## t-ZrO2 (space group P42/nmc) with uncompensated vacancies on 3.12% of the O sublattice, pseudomorphic to the polar phase's (111) plane biaxially strained by 0%, adopting its own minimum-energy orientation, Zr32O62 cell
GGA-PBEsol results
remark: the same calculation in r2SCAN+rVV10 missed its lab check
energy referenced to the polar Pca21 film: 21.3 meV per formula unit

## polar Pca2₁ phase of Hf0.5Zr0.5O2 with 3.12 cat.% Sr and compensating vacancies on 1.56% of O sites, Zr16Hf15SrO63 SQS supercell, one configuration, matched to the polar phase's (001) plane at -3% biaxial strain, own lowest-energy orientation
r2SCAN+rVV10 results
remark: not checked against measurements
energy referenced to the polar Pca21 film: -61.8 meV per formula unit

## t-ZrO2:La (P42/nmc) with 6.25% La on the cation sublattice and 1.56% charge-compensating V_O on the O sublattice, Zr30La2O63 SQS supercell, one configuration, matched to the polar phase's (001) plane at -3% biaxial strain, own lowest-energy orientation
HSE06 on r2SCAN+rVV10 geometries results
remark: the same calculation in r2SCAN+rVV10 missed its lab check
energy referenced to the polar Pca21 film: -24.9 meV per formula unit

## antipolar o-ZrO2 (Pbca), on a (011) polar-phase template at 0% epitaxial strain, each phase in its own minimum-energy orientation
GGA-PBEsol results
remark: not checked against measurements
energy referenced to the polar Pca21 film: -10.8 meV per formula unit

## antipolar orthorhombic (Pbca) HfO2 with Ce on 12.5% of the cation sites, clamped to the polar phase's (111) plane at -2% biaxial strain, in its own lowest orientation, one quasi-random Hf28Ce4O64 cell
DFT-LDA results
remark: not checked against measurements
energy referenced to the polar Pca21 film: -12.5 meV per formula unit

## polar orthorhombic (Pca21) ZrO2 with Y on 12.5% of the cation sites and compensating vacancies on 3.12% of the O sites, clamped to the polar phase's (111) plane at 0% biaxial strain, in its own lowest orientation, one quasi-random Zr28Y4O62 cell
GGA-PBEsol results
remark: not checked against measurements; a more distorted form of the stress-free polar phase is lower
energy referenced to the polar Pca21 film: 0.0 meV per formula unit

## gallium-doped ZrO2, antipolar orthorhombic phase (Pbca), 6.25% of cation sites doped, 1.56% of oxygen sites vacant as compensation, Zr30Ga2O63 SQS supercell, one configuration, matched to the polar phase's (111) plane at -1% biaxial strain, own lowest-energy orientation
r2SCAN+rVV10 results
remark: not checked against measurements; the polar phase is strongly distorted
energy referenced to the polar Pca21 film: 1.9 meV per formula unit

## antipolar orthorhombic (Pbca) HfO2 with Ba on 6.25% of the cation sites and compensating vacancies on 3.12% of the O sites, clamped to the polar phase's (111) plane at 0% biaxial strain, in its own lowest orientation, one quasi-random Hf30Ba2O62 cell
DFT-LDA results
remark: not checked against measurements
energy referenced to the polar Pca21 film: -25.1 meV per formula unit

## zinc-doped ZrO2, antipolar orthorhombic phase (Pbca), 3.12% of cation sites doped, 1.56% of oxygen sites vacant as compensation, Zr31ZnO63 SQS supercell, one configuration, matched to the polar phase's (001) plane at 0% biaxial strain, own lowest-energy orientation
GGA-PBEsol results
remark: not checked against measurements
energy referenced to the polar Pca21 film: -5.8 meV per formula unit

## t-Hf0.5Zr0.5O2:Lu (P42/nmc) with 6.25% Lu on the cation sublattice and 1.56% charge-compensating V_O on the O sublattice, Hf15Zr15Lu2O63 SQS supercell, one configuration, matched to the polar phase's (111) plane at -2% biaxial strain, own lowest-energy orientation
r2SCAN+rVV10 results
remark: this method missed its lab check; the tetragonal cell is distorted, and is tetragonal only on average
energy referenced to the polar Pca21 film: 2.8 meV per formula unit

## polar Pca2₁ phase of ZrO2 with 3.12 cat.% Be and compensating vacancies on 1.56% of O sites, Zr31BeO63 SQS supercell, one configuration, matched to the polar phase's (111) plane at 0% biaxial strain, own lowest-energy orientation
r2SCAN+rVV10 results
remark: not checked against measurements
energy referenced to the polar Pca21 film: 0.0 meV per formula unit

## antipolar orthorhombic (Pbca) Hf0.5Zr0.5O2 with Ba on 3.12% of the cation sites and compensating vacancies on 1.56% of the O sites, clamped to the polar phase's (001) plane at 0% biaxial strain, in its own lowest orientation, one quasi-random Zr16Hf15BaO63 cell
r²SCAN results
remark: not checked against measurements
energy referenced to the polar Pca21 film: -13.4 meV per formula unit